Relaxed structures from a DFT study of a Si vacancy near the interface of SiO2 on 4H-SiC(1-100)

They can include metastable forms and reference structures, such as a clean host or a free molecule. Learned potentials proposed many of the starting structures, and made any amorphous part.

A periodic cell (C80H4O69Si111, charge -2), relaxed in r2SCAN:
264
Lattice="12.3112 0 0 0 10.0772 0 -0.1149 0.7693 25.09" pbc="T T T"
Si 7.607 5.158 0.204
Si 4.505 5.272 0.191
C 7.745 7.064 0.215
C 4.585 7.188 0.165
H 3.028 10.033 0.208
Si 1.447 5.283 0.336
C 1.465 7.177 0.256
Si 10.725 5.133 0.375
C 10.725 7.026 0.39
Si 6.074 2.685 1.148
Si 2.991 2.772 1.131
C 9.131 4.531 1.142
C 6.053 4.571 1.053
Si 6.146 7.769 1.074
Si 12.251 2.637 1.21
C 12.271 4.525 1.199
C 3.005 4.669 1.19
Si 3.035 7.758 1.155
Si 9.197 7.75 1.22
Si 12.257 7.751 1.219
C 3.026 9.624 1.228
C 9.173 9.643 1.202
C 12.204 9.629 1.233
C 6.15 9.652 1.175
Si 9.162 2.685 1.253
C 4.515 2.098 1.987
Si 1.477 0.187 2.077
Si 4.582 0.203 2.057
Si 7.647 0.188 2.119
C 1.498 2.079 2.051
C 7.611 2.082 2.068
C 10.699 2.07 2.13
Si 10.687 0.175 2.155
Si 6.092 5.212 2.892
Si 9.154 5.199 2.945
C 3.035 7.134 2.93
C 6.133 7.112 2.859
Si 3.02 5.245 2.964
Si 12.246 5.184 2.987
C 9.193 7.096 2.958
C 12.264 7.089 2.967
Si 1.474 2.697 3.847
Si 4.539 2.705 3.79
C 4.56 4.6 3.804
C 7.619 4.585 3.809
C 10.69 4.567 3.847
Si 1.495 7.74 3.848
Si 7.651 7.735 3.829
Si 4.592 7.758 3.8
C 1.482 9.629 3.846
C 4.601 9.64 3.839
Si 7.628 2.69 3.853
Si 10.66 2.676 3.93
C 1.485 4.588 3.856
Si 10.723 7.717 3.875
C 7.654 9.614 3.854
C 10.695 9.605 3.91
C 6.06 2.074 4.62
Si 3.046 0.184 4.716
C 3.02 2.078 4.696
C 12.244 2.069 4.736
Si 6.152 0.197 4.765
Si 9.144 0.183 4.822
Si 12.249 0.174 4.754
C 9.106 2.056 4.816
Si 1.481 5.214 5.638
Si 7.64 5.232 5.604
Si 10.681 5.179 5.64
Si 4.569 5.25 5.587
C 1.506 7.115 5.624
C 4.592 7.144 5.571
C 7.666 7.112 5.584
C 10.735 7.081 5.629
Si 6.25 2.759 6.362
C 6.081 4.653 6.448
Si 3.072 2.701 6.468
Si 12.21 2.681 6.518
C 3.042 4.595 6.494
C 9.138 4.581 6.519
C 12.243 4.577 6.515
Si 9.192 7.738 6.506
Si 12.265 7.731 6.513
Si 3.067 7.754 6.482
Si 6.163 7.768 6.479
C 3.085 9.641 6.486
C 12.255 9.617 6.513
C 6.321 9.648 6.567
C 9.068 9.603 6.593
Si 8.769 2.662 6.758
C 4.669 2.095 7.284
Si 4.691 10.282 7.338
C 1.5 2.079 7.351
C 10.69 2.066 7.427
C 7.718 9.958 7.357
Si 1.511 10.263 7.372
Si 10.684 10.276 7.402
Si 6.143 5.238 8.222
C 6.163 7.121 8.239
Si 3.071 5.226 8.275
Si 9.209 5.236 8.266
Si 12.262 5.219 8.29
C -0.023 7.113 8.298
C 3.08 7.122 8.267
C 9.236 7.116 8.277
C 7.717 9.643 8.936
Si 4.669 2.714 9.023
Si 7.871 2.755 9.02
Si 1.519 2.696 9.113
C 1.507 4.589 9.146
C 7.669 4.644 9.117
Si 1.532 7.745 9.144
Si 4.651 7.745 9.122
Si 7.702 7.766 9.118
C 4.631 9.627 9.1
Si 10.774 2.699 9.183
C 4.63 4.601 9.154
C 10.738 4.601 9.223
Si 10.743 7.752 9.182
C 1.525 9.63 9.151
C 10.776 9.63 9.178
C 6.225 2.088 9.838
C 3.11 2.055 9.873
Si 6.214 10.284 9.876
Si 3.099 10.236 9.972
Si 9.218 10.284 9.983
C 0.03 2.1 10.114
C 9.268 2.077 10.088
Si -0.005 10.275 10.066
Si 7.676 5.258 10.839
Si 1.509 5.238 10.905
C 1.545 7.129 10.929
C 4.692 7.121 10.916
C 7.712 7.15 10.933
Si 4.68 5.226 10.954
Si 10.738 5.26 11.018
C 10.739 7.152 11.002
Si 3.082 2.704 11.565
Si 6.148 2.684 11.611
C 3.064 4.591 11.728
C 6.196 9.692 11.678
Si 9.256 2.695 11.817
C 6.234 4.555 11.836
C 9.147 4.571 11.786
Si 3.143 7.7 11.758
Si -0.003 7.766 11.802
Si 6.208 7.821 11.791
C 3.111 9.573 11.769
C 9.239 9.695 11.801
Si 0.025 2.753 11.918
C -0.015 4.651 11.928
Si 9.197 7.825 11.86
C 0.01 9.628 11.874
C 4.581 2.101 12.521
C 1.664 2.051 12.62
C 7.637 2.126 12.616
Si 4.651 10.29 12.572
Si 7.679 10.34 12.624
C 10.785 2.092 12.743
Si 1.605 10.227 12.653
Si 10.782 10.296 12.756
O 8.709 4.942 13.164
O 3.302 6.926 13.223
O -0.025 7.109 13.316
Si 3.021 5.329 13.427
O 6.389 7.528 13.439
Si 7.159 4.439 13.494
O 8.991 7.575 13.506
Si 0.12 5.508 13.6
H 10.746 2.456 13.778
O 2.198 2.504 13.923
O 7.298 2.828 13.872
H 4.713 9.842 13.983
Si 3.842 2.771 14.064
O 1.599 5.233 14.193
O 1.744 9.722 14.198
O 7.625 9.744 14.155
O 4.046 4.401 14.303
Si 7.665 8.116 14.303
O 10.82 9.817 14.342
O 6.652 5.125 14.842
O 11.417 5.109 14.803
O 4.261 2.084 15.45
Si 1.765 9.007 15.633
O 2.793 7.744 15.734
O 7.652 7.843 15.91
Si 11.189 9.418 15.863
O 0.242 8.532 15.951
Si 11.35 4.699 16.358
Si 6.117 5.169 16.353
O 5.082 6.418 16.447
O 11.027 3.113 16.452
O 9.964 8.691 16.605
O 2.286 10.106 16.727
O 11.52 0.628 16.774
Si 3.991 7.533 16.814
Si 4.212 2.843 16.873
O 5.49 3.803 16.959
O 2.955 3.849 17.06
O 0.459 4.938 17.145
O 10.138 5.467 17.088
O 4.631 9.032 17.078
O 7.428 5.28 17.248
Si 8.504 8.367 17.219
Si 11.699 2.04 17.457
O 0.937 2.427 17.72
Si 3.593 10.16 17.693
Si 1.546 3.928 17.825
O 4.181 1.581 17.901
Si 8.802 5.548 17.999
O 7.776 9.649 17.96
O 3.258 7.115 18.207
O 8.673 7.157 18.329
O 11.025 2.138 18.918
O 8.888 4.379 19.143
O 3.191 9.611 19.169
O 1.837 4.337 19.363
Si 3.336 8.033 19.544
Si 8.013 10.211 19.499
O 9.585 9.804 19.63
O 7.883 1.799 19.776
O 4.817 7.792 20.134
Si 8.553 3.265 20.311
O 11.695 8.179 20.341
Si 11.276 2.172 20.52
O 2.085 7.634 20.46
O 7.005 9.327 20.474
Si 10.668 9.386 20.755
Si 1.211 4.356 20.857
O 11.532 0.658 21.046
O 0.196 3.102 20.982
O 0.394 5.756 21.028
O 9.902 2.807 21.087
Si 0.613 7.365 21.069
Si 6.097 8.079 21.078
O 6.921 6.685 21.241
O 7.773 4.194 21.425
O 2.42 4.163 21.944
O 9.677 8.976 21.951
Si 7.791 5.658 22.17
O 9.234 6.435 22.335
O 5.457 8.345 22.528
O 0.611 7.911 22.572
Si 9.371 7.892 23.083
O 2.911 8.972 23.132
Si 2.707 4.516 23.506
Si 4.45 8.927 23.637
O 7.306 5.471 23.712
Si 1.382 8.792 23.677
O 0.737 10.303 23.716
O 4.953 10.489 23.746
O 4.062 5.42 23.759
O 7.631 0.893 23.879
O 10.47 0.85 23.908
O 1.419 5.431 23.909
O 7.988 8.231 23.904
H 10.672 5.496 24.05
O 10.648 8.113 24.056
Si 11.949 1.026 24.611
Si 6.154 1.112 24.58
Si 9.052 1.197 24.635
O 2.806 3.259 24.562
O 5.94 2.723 24.747
O 12.168 2.647 24.807
O 9.078 2.82 24.831

A periodic cell (C80H4O69Si111, charge +1, net moment 1 μB), relaxed in r2SCAN:
264
Lattice="12.3112 0 0 0 10.0772 0 -0.1149 0.7693 25.09" pbc="T T T"
Si 7.626 5.189 0.18
Si 4.53 5.302 0.168
C 7.763 7.094 0.199
C 1.492 7.204 0.243
C 4.605 7.215 0.154
H 3.033 10.052 0.18
Si 10.756 5.167 0.345
Si 1.483 5.315 0.312
C 10.746 7.058 0.371
C 6.077 4.601 1.049
Si 6.164 7.797 1.043
Si 6.097 2.717 1.123
Si 3.028 2.807 1.118
C 9.158 4.566 1.124
Si 3.059 7.786 1.13
C 6.167 9.681 1.148
Si 9.19 2.722 1.212
Si 12.3 2.674 1.153
C -0.006 4.561 1.178
C 3.038 4.701 1.187
Si 9.217 7.784 1.189
Si 12.284 7.784 1.185
C 3.044 9.653 1.205
C 9.197 9.679 1.168
C 12.236 9.662 1.198
Si 1.499 0.219 2.045
Si 4.598 0.23 2.015
C 1.531 2.111 2.033
C 4.553 2.128 1.998
Si 7.667 0.215 2.065
Si 10.721 0.212 2.091
C 7.636 2.111 2.052
C 10.747 2.107 2.065
C 6.149 7.142 2.849
Si 6.111 5.244 2.864
Si 9.184 5.239 2.905
Si 12.285 5.228 2.948
Si 3.047 5.277 2.946
C 9.209 7.134 2.944
C 3.057 7.165 2.929
C 12.284 7.129 2.954
Si 1.514 2.73 3.812
Si 4.569 2.739 3.783
Si 7.652 2.737 3.805
Si 10.746 2.733 3.82
C 1.513 4.621 3.845
C 4.588 4.632 3.808
C 7.646 4.622 3.792
C 10.727 4.622 3.819
Si 1.514 7.772 3.829
Si 4.612 7.78 3.783
Si 7.665 7.76 3.795
Si 10.74 7.759 3.839
C 7.668 9.647 3.82
C 1.499 9.66 3.835
C 4.602 9.665 3.808
C 10.726 9.646 3.861
Si 3.056 0.207 4.697
Si 6.143 0.222 4.68
Si 9.179 0.218 4.713
Si 12.27 0.207 4.723
C 3.047 2.103 4.697
C 6.111 2.108 4.662
C 9.202 2.107 4.69
C 12.279 2.104 4.708
Si 1.505 5.249 5.615
Si 7.659 5.243 5.572
Si 4.601 5.255 5.584
Si 10.723 5.253 5.598
C 1.51 7.147 5.621
C 7.667 7.134 5.581
C 4.628 7.172 5.594
C 10.713 7.164 5.632
Si 6.126 2.697 6.427
Si 3.043 2.722 6.462
Si 9.202 2.698 6.46
Si 12.272 2.723 6.475
C 3.058 4.615 6.493
C 6.133 4.595 6.464
C 9.19 4.598 6.482
C 12.261 4.616 6.497
Si 3.07 7.761 6.487
Si 6.184 7.811 6.481
Si 9.152 7.809 6.5
Si 12.266 7.762 6.509
C 3.082 9.65 6.488
C 6.305 9.74 6.506
C 9.022 9.74 6.541
C 12.237 9.65 6.509
C 7.657 0.348 6.952
C 7.66 1.897 7.259
C 4.595 2.093 7.319
Si 4.66 10.288 7.347
C 1.494 2.092 7.353
C 10.739 2.104 7.391
Si 1.503 10.276 7.371
Si 10.671 10.295 7.394
Si 6.135 5.211 8.227
Si 3.056 5.22 8.28
Si 9.196 5.216 8.257
Si 12.26 5.223 8.281
C 3.068 7.116 8.277
C 6.168 7.144 8.259
C 12.267 7.118 8.296
C 9.189 7.151 8.284
Si 7.665 2.604 9.061
Si 1.488 2.695 9.122
Si 4.6 2.69 9.069
C 7.657 4.528 9.071
C 4.638 9.597 9.113
Si 10.747 2.7 9.175
C 1.489 4.583 9.152
C 4.622 4.584 9.168
C 10.716 4.597 9.213
Si 1.514 7.734 9.158
Si 4.624 7.715 9.15
Si 7.676 7.708 9.219
Si 10.73 7.732 9.195
C 1.503 9.624 9.152
C 10.719 9.619 9.172
C 3.06 2.037 9.908
C 6.13 2.01 9.947
C 9.178 2.019 10.013
Si 3.07 10.222 10.008
Si 6.125 10.219 10.041
C -0.021 2.089 10.105
Si 9.244 10.232 10.12
Si -0.027 10.266 10.091
Si 7.646 5.171 10.831
Si 1.484 5.221 10.922
C 1.519 7.113 10.936
C 4.669 7.092 10.937
Si 4.648 5.197 10.983
Si 10.722 5.235 11.022
C 7.682 7.091 10.973
C 10.709 7.13 11.005
Si 3.039 2.684 11.611
Si 6.077 2.639 11.715
C 3.036 4.57 11.746
Si 9.203 2.649 11.797
C 9.124 4.528 11.765
Si -0.026 7.744 11.819
Si 3.11 7.677 11.78
C 3.081 9.55 11.786
C 6.155 9.632 11.785
Si -0.014 2.74 11.931
C 6.21 4.512 11.851
C -0.045 4.633 11.932
Si 6.167 7.756 11.866
Si 9.183 7.77 11.916
C -0.021 9.609 11.881
C 9.217 9.652 11.875
C 1.615 2.029 12.646
C 4.52 2.064 12.585
C 7.605 2.082 12.643
C 10.732 2.063 12.714
Si 1.572 10.201 12.691
Si 4.586 10.255 12.659
Si 7.651 10.297 12.714
Si 10.778 10.271 12.818
O 8.703 4.902 13.136
O 3.285 6.909 13.233
O 12.241 7.088 13.319
Si 7.158 4.42 13.533
Si 2.992 5.316 13.459
O 6.378 7.462 13.489
O 8.968 7.522 13.541
Si 0.079 5.489 13.628
H 10.653 2.463 13.736
O 2.13 2.503 13.942
O 7.306 2.805 13.889
Si 3.774 2.755 14.129
H 4.636 9.79 14.059
O 1.564 5.225 14.196
O 1.728 9.679 14.211
O 7.606 9.684 14.219
O 4.017 4.382 14.316
Si 7.65 8.053 14.376
O 10.829 9.809 14.381
O 11.374 5.068 14.802
O 6.661 5.103 14.869
O 4.211 2.056 15.488
O 2.793 7.715 15.744
Si 1.763 8.974 15.67
Si 11.188 9.39 15.919
O 7.641 7.782 15.963
O 0.237 8.499 15.964
Si 11.331 4.664 16.375
Si 6.115 5.145 16.395
O 5.076 6.39 16.446
O 11.021 3.075 16.451
O 9.946 8.651 16.603
O 2.287 10.087 16.736
O 11.515 0.596 16.821
Si 3.989 7.505 16.838
Si 4.202 2.82 16.923
O 5.495 3.762 16.953
O 2.959 3.843 17.082
O 0.454 4.915 17.124
O 10.121 5.439 17.092
O 4.624 9.008 17.089
O 7.424 5.259 17.282
Si 8.504 8.334 17.269
Si 11.7 2.023 17.481
O 0.942 2.41 17.711
Si 3.588 10.132 17.72
Si 1.537 3.916 17.833
O 4.176 1.553 17.934
Si 8.804 5.519 18.033
O 7.772 9.627 17.97
O 3.26 7.081 18.225
O 8.684 7.128 18.369
O 11.036 2.153 18.939
O 8.902 4.353 19.168
O 3.175 9.576 19.185
O 1.809 4.334 19.367
Si 8.024 10.202 19.507
Si 3.337 8 19.564
O 9.601 9.791 19.608
O 7.895 1.783 19.792
O 4.823 7.776 20.146
Si 8.567 3.24 20.335
O 11.7 8.156 20.34
Si 11.29 2.16 20.542
O 2.093 7.592 20.483
O 7.022 9.315 20.48
Si 10.682 9.376 20.735
Si 1.208 4.343 20.868
O 0.21 3.081 21.021
O 11.552 10.715 21.041
O 9.912 2.779 21.119
O 0.385 5.735 21.062
Si 0.611 7.342 21.073
Si 6.115 8.067 21.069
O 6.939 6.675 21.237
O 7.792 4.178 21.45
O 2.443 4.16 21.938
O 9.68 8.989 21.936
Si 7.807 5.651 22.162
O 9.244 6.436 22.358
O 5.492 8.342 22.533
O 0.613 7.908 22.577
Si 9.379 7.908 23.064
O 2.933 8.975 23.11
Si 2.744 4.527 23.483
Si 1.403 8.806 23.641
Si 4.472 8.943 23.605
O 7.31 5.482 23.713
O 0.772 10.322 23.69
O 4.962 10.51 23.726
O 4.094 5.439 23.753
O 7.646 0.924 23.85
O 10.499 0.892 23.883
O 1.459 5.441 23.905
O 8.002 8.266 23.9
H 10.705 5.513 24.028
O 10.654 8.15 24.046
Si 6.167 1.14 24.538
Si 11.986 1.059 24.561
Si 9.073 1.23 24.585
O 2.857 3.282 24.565
O 5.953 2.75 24.736
O -0.087 2.678 24.766
O 9.085 2.852 24.803

A periodic cell (C80H4O69Si111, charge +1, net moment 1 μB), relaxed in r2SCAN:
264
Lattice="12.3112 0 0 0 10.0772 0 -0.1149 0.7693 25.09" pbc="T T T"
Si 7.626 5.189 0.18
Si 4.53 5.302 0.168
C 7.763 7.094 0.199
C 1.492 7.204 0.243
C 4.605 7.215 0.154
H 3.033 10.052 0.18
Si 10.756 5.167 0.345
Si 1.483 5.315 0.311
C 10.746 7.058 0.371
C 6.077 4.601 1.049
Si 6.163 7.797 1.043
Si 6.096 2.717 1.123
Si 3.028 2.807 1.117
C 9.157 4.566 1.124
Si 3.059 7.786 1.13
C 6.166 9.681 1.148
Si 9.189 2.722 1.212
Si 12.3 2.674 1.153
C 12.304 4.561 1.178
C 3.038 4.7 1.187
Si 9.217 7.784 1.189
Si 12.283 7.784 1.185
C 3.044 9.653 1.205
C 9.197 9.679 1.168
C 12.236 9.662 1.198
Si 1.499 0.219 2.045
Si 4.597 0.23 2.015
C 1.531 2.111 2.033
C 4.553 2.128 1.998
Si 7.667 0.215 2.065
Si 10.721 0.212 2.091
C 7.636 2.111 2.052
C 10.746 2.107 2.065
C 6.149 7.142 2.849
Si 6.111 5.244 2.864
Si 9.184 5.239 2.905
Si 12.285 5.228 2.948
Si 3.047 5.277 2.946
C 9.209 7.134 2.944
C 3.057 7.165 2.928
C 12.284 7.129 2.954
Si 1.514 2.73 3.812
Si 4.569 2.739 3.783
Si 7.652 2.737 3.805
Si 10.745 2.733 3.82
C 1.513 4.621 3.845
C 4.588 4.632 3.808
C 7.646 4.622 3.792
C 10.727 4.622 3.819
Si 1.514 7.772 3.829
Si 4.612 7.78 3.783
Si 7.664 7.76 3.795
Si 10.74 7.759 3.839
C 7.668 9.647 3.82
C 1.499 9.66 3.835
C 4.602 9.665 3.808
C 10.726 9.646 3.861
Si 3.056 0.207 4.697
Si 6.143 0.222 4.68
Si 9.179 0.218 4.713
Si 12.27 0.207 4.723
C 3.047 2.103 4.696
C 6.111 2.108 4.662
C 9.202 2.107 4.69
C 12.279 2.104 4.708
Si 1.505 5.249 5.615
Si 7.658 5.243 5.572
Si 4.601 5.255 5.584
Si 10.722 5.253 5.598
C 1.51 7.147 5.62
C 7.667 7.134 5.581
C 4.628 7.172 5.593
C 10.713 7.164 5.632
Si 6.126 2.697 6.427
Si 3.043 2.722 6.462
Si 9.202 2.698 6.46
Si 12.272 2.723 6.475
C 3.058 4.615 6.493
C 6.133 4.595 6.464
C 9.189 4.598 6.482
C 12.261 4.616 6.497
Si 3.069 7.761 6.487
Si 6.184 7.811 6.481
Si 9.151 7.809 6.5
Si 12.265 7.762 6.509
C 3.082 9.65 6.488
C 6.305 9.74 6.506
C 9.021 9.74 6.541
C 12.237 9.65 6.509
C 7.657 0.348 6.952
C 7.66 1.897 7.259
C 4.595 2.093 7.319
Si 4.66 10.288 7.347
C 1.494 2.092 7.353
C 10.739 2.104 7.391
Si 1.502 10.276 7.37
Si 10.671 10.295 7.394
Si 6.135 5.211 8.227
Si 3.056 5.22 8.28
Si 9.196 5.216 8.257
Si 12.26 5.223 8.281
C 3.067 7.116 8.277
C 6.167 7.144 8.259
C 12.267 7.118 8.296
C 9.189 7.151 8.284
Si 7.665 2.604 9.061
Si 1.488 2.695 9.122
Si 4.599 2.69 9.069
C 7.657 4.528 9.071
C 4.638 9.597 9.113
Si 10.747 2.7 9.175
C 1.489 4.583 9.152
C 4.621 4.584 9.168
C 10.715 4.597 9.213
Si 1.514 7.734 9.158
Si 4.624 7.715 9.15
Si 7.675 7.708 9.219
Si 10.73 7.732 9.195
C 1.503 9.624 9.152
C 10.719 9.619 9.172
C 3.059 2.037 9.908
C 6.129 2.01 9.947
C 9.178 2.019 10.013
Si 3.07 10.222 10.008
Si 6.125 10.219 10.041
C -0.021 2.089 10.105
Si 9.244 10.232 10.12
Si -0.028 10.266 10.091
Si 7.646 5.171 10.831
Si 1.484 5.221 10.922
C 1.519 7.113 10.936
C 4.669 7.092 10.937
Si 4.647 5.197 10.983
Si 10.722 5.235 11.022
C 7.682 7.091 10.973
C 10.709 7.13 11.005
Si 3.039 2.684 11.611
Si 6.077 2.639 11.715
C 3.035 4.57 11.746
Si 9.203 2.649 11.797
C 9.124 4.527 11.765
Si -0.026 7.744 11.819
Si 3.109 7.677 11.78
C 3.081 9.55 11.786
C 6.155 9.632 11.785
Si -0.015 2.74 11.93
C 6.21 4.512 11.851
C -0.045 4.633 11.932
Si 6.167 7.756 11.866
Si 9.183 7.77 11.916
C -0.021 9.609 11.881
C 9.216 9.652 11.875
C 1.614 2.029 12.646
C 4.52 2.064 12.585
C 7.605 2.082 12.643
C 10.732 2.063 12.714
Si 1.572 10.201 12.691
Si 4.586 10.255 12.659
Si 7.651 10.297 12.714
Si 10.778 10.271 12.818
O 8.703 4.902 13.136
O 3.285 6.909 13.233
O 12.24 7.088 13.319
Si 7.158 4.42 13.532
Si 2.992 5.316 13.459
O 6.377 7.462 13.489
O 8.968 7.522 13.541
Si 0.079 5.489 13.628
H 10.652 2.463 13.736
O 2.13 2.503 13.942
O 7.305 2.805 13.889
Si 3.773 2.755 14.129
H 4.635 9.79 14.059
O 1.564 5.225 14.196
O 1.728 9.68 14.211
O 7.605 9.684 14.219
O 4.016 4.382 14.316
Si 7.65 8.053 14.376
O 10.829 9.809 14.381
O 11.373 5.068 14.802
O 6.661 5.103 14.869
O 4.211 2.056 15.488
O 2.792 7.715 15.744
Si 1.763 8.975 15.67
Si 11.188 9.39 15.919
O 7.641 7.782 15.963
O 0.236 8.499 15.965
Si 11.331 4.664 16.375
Si 6.115 5.146 16.395
O 5.075 6.39 16.446
O 11.021 3.075 16.451
O 9.946 8.651 16.603
O 2.286 10.087 16.736
O 11.515 0.597 16.821
Si 3.989 7.506 16.838
Si 4.202 2.82 16.923
O 5.494 3.762 16.953
O 2.959 3.843 17.082
O 0.453 4.916 17.124
O 10.121 5.439 17.092
O 4.624 9.008 17.089
O 7.424 5.26 17.282
Si 8.504 8.335 17.269
Si 11.7 2.023 17.481
O 0.942 2.411 17.71
Si 3.588 10.132 17.72
Si 1.537 3.916 17.833
O 4.176 1.554 17.934
Si 8.804 5.519 18.033
O 7.772 9.627 17.97
O 3.26 7.081 18.225
O 8.684 7.128 18.369
O 11.036 2.153 18.939
O 8.902 4.353 19.168
O 3.175 9.576 19.185
O 1.809 4.334 19.366
Si 8.024 10.202 19.506
Si 3.336 8 19.564
O 9.601 9.791 19.608
O 7.895 1.783 19.791
O 4.823 7.776 20.146
Si 8.567 3.24 20.335
O 11.699 8.156 20.34
Si 11.289 2.16 20.542
O 2.092 7.592 20.483
O 7.022 9.315 20.48
Si 10.682 9.376 20.735
Si 1.208 4.343 20.868
O 0.21 3.081 21.021
O 11.552 10.715 21.041
O 9.912 2.779 21.119
O 0.385 5.736 21.062
Si 0.611 7.342 21.073
Si 6.115 8.067 21.069
O 6.939 6.675 21.237
O 7.792 4.178 21.45
O 2.443 4.161 21.938
O 9.68 8.989 21.936
Si 7.806 5.651 22.162
O 9.244 6.436 22.358
O 5.492 8.342 22.533
O 0.612 7.908 22.577
Si 9.378 7.908 23.064
O 2.933 8.975 23.11
Si 2.743 4.527 23.483
Si 1.403 8.806 23.641
Si 4.471 8.943 23.605
O 7.309 5.482 23.713
O 0.772 10.322 23.689
O 4.962 10.51 23.726
O 4.093 5.439 23.752
O 7.645 0.924 23.85
O 10.499 0.892 23.883
O 1.459 5.441 23.905
O 8.002 8.267 23.899
H 10.704 5.513 24.028
O 10.654 8.15 24.046
Si 6.166 1.14 24.538
Si 11.986 1.059 24.561
Si 9.072 1.23 24.585
O 2.857 3.282 24.565
O 5.952 2.75 24.736
O -0.087 2.678 24.766
O 9.085 2.852 24.803
